Calculated properties

[DFT (r2SCAN)] Ta₂VO₆ in P4₂/mnm, #136, (100) face, thickness t = 7.1 Å (remark: not the ground state): ionization potential = 4.68 eV
[DFT-PBEsol] Ba₃In₂O₄S₂ in I4/mmm, #139, (101) face, thickness t = 4.2 Å: ionization potential = 4.92 eV